r2SCAN+rVV10 predicts that the etch step SOCl2(g) → 2 Cl (each on 1 W) + SO (on 1 O) (SOCl2 breaking its S-Cl bond) on clean m-WO3(001) (surface unit cell of 1.08 nm²) has a Cl-S separation at the saddle point (bond broken in the reaction) of 2.75 angstrom and a ν_imag of the transition state (lower bound) of 158 cm⁻¹.